Calculated properties

r2SCAN+rVV10 gives rhombohedral Bi2BrTe [R-3m] a rigidity modulus of 12 GPa and a Young's modulus E of 30 GPa.

r²SCAN predicts that cubic GeNi4O8Ti [F-43m] has a rigidity modulus of 78 GPa and a Young's modulus E of 209 GPa.

r²SCAN gives TiPd5Si [P4/mmm] a rigidity modulus of 76 GPa and a Young's modulus E of 202 GPa.

r²SCAN gives rhombohedral Ag3AlIn3 [R-3] a rigidity modulus of 22 GPa and a Young's modulus E of 60 GPa.

r2SCAN+rVV10 predicts that monoclinic AgBaLi3 [P21/m] has a rigidity modulus of 6 GPa and a Young's modulus E of 17 GPa.

r²SCAN predicts that orthorhombic O5TaU [P2221] has a rigidity modulus of 78 GPa and a Young's modulus E of 204 GPa.

r²SCAN predicts that cubic LiPd2Sn [Fm-3m] has a rigidity modulus of 29 GPa and a Young's modulus E of 80 GPa.

r²SCAN predicts that orthorhombic PdSnTb [Pnma] has a rigidity modulus of 41 GPa and a Young's modulus E of 108 GPa.